Within r2SCAN+rVV10, LiAlGeSe4 (space group I-4) is found to have a mh* along the lightest direction of 1.19 m_0, a hole effective mass in the heaviest direction of 1.51 m_0, an abs(Ev↑ − Ev↓) of 0.00 eV and an energy separation to the next band at the valence band maximum of 0.31 eV. a (10-12)-oriented triazidoheptazine surface (space group P63/m, #176) was studied in r2SCAN+rVV10, where its surface energy γ equals 0.1 J m-2. Within hybrid DFT (HSE06), Ti3Sn2O10 (space group P-421m, #113) is found to have a computed bandgap of 3.6 eV. a (001)-oriented Ca2TiPt7P3 surface (space group I-4m2, #119) was studied in the study of adsorption in HSE06+D4 (starting from r2SCAN's structures), where its HSE06-D4 adsorption energy of CO equals -1.224 eV. Within r2SCAN+rVV10, Ba3CuAu2 (space group Pnma, #62) is found to have a volumetric mass density of 7.41 g/cm^3, an energy relative to competing phases of 26 meV per atom, an atomization energy per atom of 3.57 eV per atom and a DOS at the Fermi level of 0.69 per eV per atom. Ba7Sr8PrO16 (space group R-3m, #166) was studied in r2SCAN0, where its volumetric mass density equals 5.75 g/cm^3 and its energy relative to competing phases equals 49 meV per atom. a (102)-oriented SrInBi surface (space group Pnma, #62) was studied in r2SCAN+rVV10, where its E_vac − EF equals 3.6 eV. Within hybrid DFT (HSE06), CdGaSbTe (space group Pmn21, #31) is found to have a computed smallest direct band-gap energy Eg,dir of 0.95 eV. Within r2SCANh, HgCdTe2 (space group P-4m2) is found to have a computed smallest direct band-gap energy Eg,dir of 0.75 eV and a volumetric mass density of 6.73 g/cm^3. Cu8CoMn7O16 (space group P-1, #2) was studied in r2SCAN+U, where its volumetric mass density equals 5.46 g/cm^3, its energy relative to competing phases equals 12 meV per atom and its DOS at the Fermi level equals 0.19 per eV per atom. a (001)-oriented Ba3Ti2O6 surface (space group I4/mmm, #139) was studied in DFT (r2SCAN), where its E_vac − EF equals 2.0 eV. Within DFT (r2SCAN), Pd3HgPbSe2 (space group R-3m) is found to have a bulk modulus B of 62 GPa. Within the study of a defect (r2SCAN+rVV10, against HSE06's band edges), the point defect Cl_i in Ga4SnSb2Te (space group I-42m, #121) is found to have a defect formation energy at mid-gap under the most favorable growth conditions of 1.95 eV and a ΔEf of the interstitial (EF at mid-gap, μ of the pure element) of 0.05 eV. Within DFT (r2SCAN), Cr8O21 (space group P-1, #2) is found to have an average volume per atom of 14 Å^3/atom. Within r2SCAN+rVV10, NaSr3NbO6 (space group R-3c, #167) is found to have an E_f of -3.0 eV per atom. wurtzite-stannite Cu2CdSiS4 was studied in a calculation of effective masses (r2SCAN on HSE06+D3's structure, without spin-orbit coupling), where its energy separation to the next band at the valence band maximum equals 0.15 eV. NaLu(SO4)2 (space group I-4, #82) was studied in DFT (r2SCAN), where its E_f equals -2.1 eV per atom. ScNi31 (space group I4/mmm) was studied in DFT (r2SCAN), where its magnetic moment equals 0.7 μB per atom. Within r2SCAN+U+rVV10, a (001)-oriented inverse spinel nickel ferrite surface (space group Imma, #74) (remark: may be polar) is found to have a surface energy γ of 1.8 J m-2. Within hybrid DFT (HSE06), Ba2SiSe4 (space group P21/m, #11) is found to have a computed smallest direct band-gap energy Eg,dir of 3.29 eV and a computed band gap including spin-orbit coupling of 3.22 eV. Rb3GdBr6 (space group C2/c, #15) was studied in DFT (r2SCAN), where its volumetric mass density equals 3.88 g/cm^3, its energy relative to competing phases equals -9 meV per atom and its atomization energy per atom equals 3.52 eV per atom. CuTa2S4 (space group Pnma, #62) was studied in r2SCAN+D4, where its bulk modulus B equals 95 GPa. Within hybrid DFT (HSE06), Cu2SnSeS2 (space group Cmc21, #36) is found to have a computed smallest direct band-gap energy Eg,dir of 0.61 eV and a computed band gap including spin-orbit coupling of 0.61 eV. Within r2SCAN+rVV10, BaCuGa3 (space group Cmcm) is found to have a magnetic moment of 0.0 μB per atom.